DFT results

Within PBEsol on rescaled r2SCAN geometries, a suspended 0.99 nm diameter [100]-oriented nanowire of tantalum nitride (Fm-3m, No. 225) (32 atoms per repeat, as Ta16N16) (remark: this method missed its lab check on elements' work functions) is found to have a workfunction ϕ of 3.32 eV.